PET-OMAD-S (machine-learned potential) gives Hf4ZnGaN2 (#187) an elastic constant C44 of 91.40 GPa, a ν (Hill average) of 0.272, a speed of sound (longitudinal, polycrystalline) of 4.633 km/s, an aggregate shear-wave velocity VS of 2.593 km/s and a θD from elastic constants of 347.3 K. r²SCAN gives YScGa2O6 (#147) a hole effective mass (harmonic mean over directions) of 1.742 m_0. r²SCAN predicts that Ta2NiAs (#11) has a calculated bandgap energy of 0.00 eV. PET-MAD-S 1.6 (machine-learned potential) gives MgZr2Pt9 (P4/mmm) (+2% biaxial strain in the (110) plane, other dimensions held) a total energy per atom referenced to zero strain of 14.12 meV/atom and an avg. in-plane stress (+ = tension) of 6.758 GPa.